Calculated properties

Crystal	Symmetry	System	Method	Remark	Binding energy (positive if they attract) (Mg_Zn(0) + F_i(+2) → Mg_Zn–F_i(+2)) [eV]	Binding energy (positive if they attract) (Mg_Zn(0) + F_i(0) → Mg_Zn–F_i(0)) [eV]	Binding energy (positive if they attract) (Mg_Zn(0) + F_i(-1) → Mg_Zn–F_i(-1)) [eV]
InGaZnO4	P2/m	Mg on Zn's site next to interstitial F, an ordered alloy	HSE06 hybrid DFT	Mg_Zn–F_i can rearrange into a lower defect; F_i can rearrange into a lower defect	0.28	0.31	0.32